According to DFT (r2SCAN), rock salt titanium nitride has an electronic DOS g(EF) of 0.410 states/eV per atom and a Fermi-surface average of vF of 7.344 10⁵ m/s.
At the DFT (PBE) level, the (110) surface of GeCSi4 (space group P-1) (9.2 Å film) shows a surface energy of 1.8 J/m².
At the DFT (PBEsol) level, a neutral antimony-on-arsenic antisite (Sb_As) in Ni2Zn2SbAs (space group P4mm) (supercell size: 24 atoms, reference: pure elements) shows a defect formation energy of -0.1 eV.
According to hybrid DFT (HSE06), marcasite-type osmium diphosphide has a computed minimum direct energy gap of 1.884 eV.
According to DFT (PBE), a substitutional cadmium impurity at the magnesium site (Cd_Mg) in Mg4SnSiO8 (space group F-43m) (substituted fraction x = 1/8) has a computed largest eigenvalue gap in the neighborhood of the Fermi level of 2.013 eV and a computed HOMO-LUMO gap of 2.013 eV.
At the r2SCAN+D3(BJ)-ATM level, orthorhombic magnesium germanium nitride (space group Pna21) shows an E_form of -0.8 eV/atom.
According to PBE+D3(BJ), a sheet of Janus PtSSe (space group P3m1) (1 layer) (remark: doubtful) has a CBM depth below vacuum of 4.8 eV.
According to DFT (PBEsol), a HfZrN2(100) slab (space group Pmmn) (film thickness 7.9 Å) has a surface energy of 2.8 J/m².